Computed values

According to GLLB-SC, ordered Ga₀.₅Al₀.₅N (space group P3m1) (under uniaxial strain of +1.5% in the [0001] direction) has a CBM effective mass of 0.25 m_e.
At the GW (G0W0 from PBE) level, TiGeN₂O (space group Cc) (+2.25% [001]/[100] shear strain) shows a theoretical minimum direct band gap of 4.485 eV.
At the LDA level, LiSi₂N₃ (space group Cmc2₁) shows a mean atomic volume of 10 Å3/atom.
At the r²SCAN level, WNbP2Cl2 (space group P-6m2) (remark: doubtful: it includes the strain energy of another functional's geometry) shows a ΔEf of 0.0 eV/atom.
At the LDA level, ordered PbS₀.₂₅Se₀.₇₅ (space group P-6m2) shows a direction-averaged hole mass mh (harmonic mean) of 0.245 m_e.
At the GGA-PBE level, the lanthanum yttrium chromium oxide LaYCr₂O₆ (space group R3) (under an applied pressure of 7.5 GPa) shows a cell parameter a of 5.446 Å, a c-axis length of 12.97 Å, a crystal density of 6.395 g cm⁻³, an avg. NN distance rNN of 2.021 Å, a shortest center-to-vertex distance in the Y coordination polyhedron of 2.239 Å and a maximum distance from Y to its first-shell neighbors of 2.500 Å.
At the GGA-PBE level, the indium gallium aluminum nitride InGaAl₂N₄ (space group Pm) ((001) in-plane biaxial strain of +2%, no out-of-plane cell relaxation) shows a direction-averaged hole mass mh (harmonic mean) of 0.510 m_e, a strain energy per atom of 11.21 meV per atom and a direction-averaged in-plane stress σip (positive for tension) of 7.247 GPa.
At the WC level, the calcium cadmium arsenide CaCd₂As₂ (space group P-3m1) ((0001) in-plane biaxial strain of +3%, no out-of-plane cell relaxation) shows a lowest zone-center optical phonon frequency (negative if imaginary) of 62.52 cm-1.
At the PET-OMat-S (machine-learned potential) level, the Ru-Pt-Ni compound Ru₃Pt₂Ni₃ (space group P4mm) (remark: without LO-TO splitting) shows a highest-frequency Γ mode without LO–TO splitting of 232 cm-1.
At the PW91 level, ordered Sn₀.₀₆₂₅Si₀.₄₃₇₅Ge₀.₅ (space group P-4m2) shows a mean atomic volume of 23 Å3/atom.
At the TPSS level, high quartz (silica) (under an applied pressure of 10 GPa) (remark: doubtful) shows a direction-averaged hole mass mh (harmonic mean) of 2.268 m_e.
At the r²SCAN level, the Ru-Ir compound Ru₃Ir (space group P-3m1) (+1% biaxial strain parallel to (11-20)) shows a cell parameter a of 2.731 Å, a c-axis length of 17.40 Å, a crystal density of 14.76 g cm⁻³, an avg. NN distance rNN of 2.658 Å, a shortest center-to-vertex distance in the Ir coordination polyhedron of 2.690 Å and a maximum distance from Ir to its first-shell neighbors of 2.789 Å.